DFT results

When a neutral Ge vacancy defect (Vac_Ge) (next to 3 Te and 1 Ti) in HfTiGe2Te8 (No. 8) (36-atom simulation cell, with respect to the elemental phases) is calculated with vdW-DF-C09 (remark: doubtful: it includes the strain energy of another functional's geometry), the formation energy is 1.6 eV. We ran LDA on a neutral H interstitial (H_i) in zinc germanium nitride (ZnGeN2) (No. 156) (36-atom simulation cell, with respect to the elemental phases) (remark: doubtful: it includes the strain energy of another functional's geometry) and found that its formation energy is 0.3 eV. When a neutral C vacancy defect (Vac_C) in Hf5C2N3 (No. 12) (30-atom simulation cell, with respect to the elemental phases) is calculated with GGA-PBEsol, the formation energy is 1.7 eV. When a neutral Sb antisite on the As site (Sb_As) (site 6 of 7) in Al8As7Sb (No. 6) (32-atom simulation cell, with respect to the elemental phases) is calculated with LDA (remark: doubtful: it includes the strain energy of another functional's geometry), the formation energy is 0.8 eV. We ran MACE-MPA-0 (machine-learned potential) on a neutral Ti vacancy defect (Vac_Ti) (site 2 of 2) in HfZrTi2N4 (No. 119) (32-atom simulation cell, with respect to the elemental phases) and found that its formation energy is 2.6 eV. When a neutral Cd vacancy defect (Vac_Cd) in CdZn2S3 (No. 156) (24-atom simulation cell, with respect to the elemental phases) is calculated with GGA-PBEsol (remark: doubtful: it includes the strain energy of another functional's geometry), the formation energy is 3.6 eV. We ran PET-MAD-S 1.6 (machine-learned potential) on a neutral C vacancy defect (Vac_C) (site 5 of 5) in Ge5Si2C5 (No. 6) (24-atom simulation cell, with respect to the elemental phases) and found that its formation energy is 1.0 eV. When a neutral As vacancy defect (Vac_As) in gallium arsenide (GaAs) (No. 119) ((001) biaxial strain ε = +1%, 32-atom cell, As-rich limit) is calculated with GGA-PBE (remark: doubtful), the formation energy is 3.2 eV. We ran GGA-PBEsol on a neutral Sn vacancy defect (Vac_Sn) in SnGe7Si2 (No. 8) (40-atom simulation cell, with respect to the elemental phases) and found that its formation energy is 1.7 eV. When a neutral Nb vacancy defect (Vac_Nb) (site 2 of 2) in TiNb2MoN4 (No. 25) (32-atom simulation cell, with respect to the elemental phases) is calculated with MACE-MPA-0 (machine-learned potential), the formation energy is 1.2 eV. We ran GGA-PBEsol on a neutral Br vacancy defect (Vac_Br) in PbFCl-type CaFBr (No. 129) (24-atom simulation cell, with respect to the elemental phases) and found that its formation energy is 4.2 eV. We ran GGA-PBE on a neutral Si vacancy in Si4GeC3 (P-43m) (32-atom cell, from the pure elements) (remark: doubtful) and found that its formation energy is 1.3 eV. We ran r2SCAN+rVV10 on a neutral Sn vacancy (next to 6 Te) in Sn2GeSeTe2 (P3m1) (24-atom cell, from the pure elements) (remark: doubtful: it includes the strain energy of another functional's geometry) and found that its formation energy is 0.9 eV. We ran vdW-DF-cx on a neutral K vacancy defect (Vac_K) in KCaCO3F (No. 187) (28-atom simulation cell, with respect to the elemental phases) and found that its formation energy is 5.1 eV. When a neutral Cu interstitial (Cu_i) in HfSSe (No. 156) (36-atom simulation cell, with respect to the elemental phases) is calculated with PBE+D3(BJ), the formation energy is 0.4 eV. When a neutral N vacancy defect (Vac_N) (next to 1 Al and 2 Ta) in AlTaN2O (No. 9) (40-atom simulation cell, with respect to the elemental phases) is calculated with r²SCAN (remark: doubtful: it includes the strain energy of another functional's geometry), the formation energy is 4.9 eV. When a neutral Cu interstitial (Cu_i) in GeSi2N4 (No. 11) (28-atom simulation cell, with respect to the elemental phases) is calculated with GGA-PBEsol, the formation energy is 3.8 eV. We ran r2SCAN+rVV10 on a neutral O interstitial (O_i) in Na2ThF6 (No. 189) (27-atom simulation cell, with respect to the elemental phases) (remark: doubtful: it includes the strain energy of another functional's geometry) and found that its formation energy is 2.4 eV. We ran GGA-PBE on a neutral W vacancy defect (Vac_W) in α-tungsten disilicide ((001) biaxial strain ε = +1%, 27-atom cell, W-rich limit) and found that its formation energy is 3.2 eV. We ran MACE-MPA-0 (machine-learned potential) on the neutral Si self-interstitial (Si_i) in CdSiN2 (No. 160) (28-atom simulation cell, with respect to the elemental phases) and found that its formation energy is -1.0 eV. When a neutral H interstitial (H_i) in zirconium nitride (ZrN) (No. 194) (36-atom simulation cell, Zr-rich chemical potentials) is calculated with r²SCAN, the formation energy is 0.5 eV. When a neutral Cu interstitial in MgCd2ZnS4 (Pm) (32-atom cell, from the pure elements) is calculated with TPSS (remark: doubtful: it includes the strain energy of another functional's geometry), the formation energy is 2.6 eV. We ran PET-OMat-S (machine-learned potential) on a neutral Al vacancy defect (Vac_Al) in AlIn3P2As2 (No. 6) (32-atom simulation cell, with respect to the elemental phases) and found that its formation energy is 4.1 eV. When a neutral Al antisite on the In site (Al_In) in In2GaAlO6 (No. 187) (30-atom simulation cell, with respect to the elemental phases) is calculated with WC (remark: doubtful: it includes the strain energy of another functional's geometry), the formation energy is -2.6 eV.